DFT results

## OH-terminated α-cristobalite SiO₂(101) with 4.9 single Si-OH groups per nm², band of the antisymmetric deformation of CH3 bonded to Si (6 modes per cell) at the reacting site before the step O-SiMe3* + HfCl4 → O-HfCl3* + SiMe3Cl (earlier: SiMe3(NMe2) binds at O-H and loses NMe2 as HNMe2), simulation cell of 1.6 nm²
DFT (PBEsol) results
remark: not checked against measurements; rough, from few k-points
total in-plane IR intensity per cell (both components added): 6.3 km/mol

## Si(001)-2×1 with all other surface sites capped by H, band of the wag of BH2 bonded to two Si (one mode per cell) at the reacting site after the step B2H6(g) → BH3* + BH3(g) (at the two atoms of one dimer (bare Si and bare Si)), simulation cell of 2.4 nm²
r2SCAN+rVV10 results
remark: not checked against measurements; the product may have lower forms
IR intensity per cell with the field normal to the surface: 1.7 km/mol

## amorphous Si₃N₄ surface carrying 4.3 × 10¹⁴ NH₂/cm² and 4.3 × 10¹⁴ NH/cm², band of the rock of CH3 bonded to Si (mixed with the wag of NH2 bonded to Si; the 4th highest in wavenumber of 4 such; one mode per cell) at the reacting site after the step N-H* + SiMe3(NMe2) → N-SiMe3* + HNMe2, simulation cell of 1.2 nm²
r2SCAN+rVV10 results
remark: not checked against measurements; one small patch, and a learned potential made the glass; the product may have lower forms
IR intensity per cell with the field normal to the surface: 11 km/mol

## OH-covered monoclinic HfO₂(1̄11) (2.3 terminal OH nm⁻², 2.3 bridging OH nm⁻²), band of the O-H stretch of hydrogen-bonded OH bonded to two Hf (one mode per cell) at the reacting site before the step O-H* + AlMe3 → O-AlMe2* + CH4, simulation cell of 1.3 nm²
DFT (PBEsol) results
remark: not checked against measurements
IR intensity per cell with the field normal to the surface: 47 km/mol